First-principles data

PBEsol on r2SCAN+rVV10 geometries gives an unsupported w-AlN(0001) film (P6_3mc, 7 cation layers) (2×2 surface cell, positive face with 3 OH⁻ added, negative face with 3 H⁺ added, 1 Ga replacing Al per 33 Å² cell, located in the positive face's outermost cation layer) (remark: not checked against measurements) a solution energy (taking up wurtzite GaN and giving off wurtzite AlN) of 0.079 eV per Ga.
PBEsol on r2SCAN+rVV10 geometries predicts that a free-standing ZrO2 slab (parent phase: monoclinic P21/c, orientation: (001), cation layers: 6) (p(2×1), clean surfaces, 2 substitutional Ga at Zr sites with 1 O vacancy per 54 Å² cell, dopants in the middle of the film) (remark: not checked against measurements; the doped film is only metastable) has a solution energy (taking up β-Ga2O3 and giving off monoclinic ZrO2) of 0.884 eV per Ga and a magnitude of the change on doping in the vacuum-level step of 0.05 eV.
r2SCAN+rVV10 gives an isolated slab with 6 metal-atom layers built from bulk ferroelectric Pca21 Hf0.5Zr0.5O2 in the (100) orientation (polarization along c, Hf and Zr in alternating planes, 1×2 cell, clean surfaces, 2 Ga substituting for Hf and 1 O vacancy per 51 Å² cell, dopants in the central layers) (remark: not checked against measurements; the doped film is only metastable) a solution energy (taking up β-Ga2O3 and giving off monoclinic HfO2) of 1.107 eV per Ga.